Task: estimate the EAM (force field) result for FePd4Ni4 in I4/mmm (-1.5% biaxial strain in the (110) plane).
Answer: strain energy 2.559 meV/atom and mean biaxial stress (tension positive) -2.214 GPa